Simulation summary

- gaseous Ru(acac)2, name: bis(acetylacetonato)ruthenium: ωB97M-V without VV10//ωB97X-D3(BJ) (remark: not checked against measurements) mean static electronic polarizability volume α′ 27.3 Å³
- gas-phase reaction Ni(CH₂CHCH₂)₂ + HCOOH → Ni(CH₂CHCH₂)(HCOO) + CH₃CHCH₂: PW6B95-D3(BJ)//ωB97X-D3(BJ) (remark: the same calculation in ωB97M-V missed its lab check on activation energies) enthalpy barrier at 298 K with respect to the free reactants on the singlet potential energy surface 38.4 kJ/mol
- the reaction IrI2* → IrI* + I* on Ir(111): RPBE//rev-vdW-DF2 activation energy (Ea) relative to the adsorbed reactant state 0.33 eV
- S solute atom in the Σ9 (221)/[11̄0] symmetric tilt GB of face-centred cubic Ag, solute coverage of one atom per 0.76 nm²: r2SCAN meta-GGA (remark: not checked against measurements) E(solute at its as-cleaved free-surface site) − E(solute on a substitutional site in bulk Ag) -1.13 eV